low-density non-crystalline InGaZnO₄ (mass density 5.24 g/cm³), Ga atom (bonded to 4 O; 2.64 Å from the defect) at interstitial H (charge +1; as a hydroxyl; nearest metals Ga at 2.4 Å, Ga at 2.5 Å, Ga at 2.5 Å, Ga at 2.6 Å and Zn at 2.8 Å) by LAK on r²SCAN geometries (remark: such values missed their lab check; a learned potential made the glass) => C_Q(⁷¹Ga) -16.5 MHz
3C-SiC [F-43m], Mo on C's site, charge +2, Mo relaxed off the site by r²SCAN => distance r(Mo–Si) to the 3 nearest Si atoms adjacent to Mo or to its site before relaxation 2.26 Å, Mo–Si bond-stretching force constant k (3 closest Si among the neighbours of Mo and of its original site) 17.8 eV/Å², distance r(Mo–C) to the 3 nearest C atoms adjacent to Mo or to its site before relaxation 2.36 Å, Mo–C bond-stretching force constant k (3 closest C among the neighbours of Mo and of its original site) 5.2 eV/Å², interatomic distance between Mo and the 4th nearest of the silicon atoms neighboring it or its starting position 2.70 Å, Mo–Si bond-stretching force constant (4th closest Si atom among the neighbours of Mo and of its original site) 3.8 eV/Å²
diamond cubic elemental silicon [Fd3̄m], Ge_Si-V_Si associate, charge +1, spin 1/2, about Cs symmetry, nucleus: Si with 3 Si at 2.34 to 2.37 Å, 3.86 Å from the atom with the most spin, mean of 2 alike by DD-PBE0 on HSE06 geometries (remark: sensitive to the k-mesh) => Voronoi spin population of the atom 0.025 electrons
reactant complex of the gas-phase oxidative addition Rh(acac)(CO) + CH3OH → RhH(CH3O)(acac)(CO), singlet; acac: acetylacetonate by PW6B95-D3(BJ)//ωB97X-D3(BJ) (remark: not checked against measurements) => H − H(separated reactants) at 298 K -103.5 kJ/mol
m-hafnium dioxide, Moᵢ defect, charge +2, spin 1, about Ci symmetry, nucleus: Mo with 6 O at 2.05 to 2.37 Å and 2 Hf at 2.56 Å, part of the defect and with the most spin by r²SCAN on HSE06 geometries (remark: the ground state is unsure) => Voronoi spin population of the atom 1.532 electrons
Pca2₁ HfO₂ with 9.38% Ti on the cation sites, zero external stress, one special quasi-random Hf₂₉Ti₃O₆₄ cell, domain-wall-free switching with interchange of the spacer and polar layers by LDA (remark: the same calculation in r2SCAN+rVV10 missed its lab check; real films switch at far lower fields) => Ec (intrinsic, max. path slope, forward) 16.4 MV/cm, intrinsic coercive field from the maximum slope of the switching path, backward 16.5 MV/cm
Mo(PhMe)2/H₂O₂ thermal ALD process for Mo on Mo(110), doses: 10 Pa for 2 s then 100 Pa for 10 s, with 5 s purges by a mean-field microkinetic model on r²SCAN+rVV10//rev-vdW-DF2 (worse than guessing on published processes) (remark: this model missed its lab check; depends on steps whose barriers are unknown; the model has no sink for the precursor's carbon, so any that stays limits growth; saturation is unsure, as dense layers rebuild the surface; self-limited growth) => net Mo growth per cycle at 400 °C 1.1 atoms/nm²
aqueous conversion of [VF5(H2O)]²⁻ (octahedral, triplet) to [VF5]²⁻ (trigonal bipyramidal, triplet), equation balanced using liquid H2O by ωB97M-V/SMD//B3LYP-D4 with no outer waters (remark: not checked against measurements) => standard Gibbs free energy change at 25 °C 13.8 kJ/mol